We ran LDA on rhombohedral scandium aluminate (R-3) (remark: without LO-TO splitting) and found that its highest zone-center phonon is 706 cm⁻¹.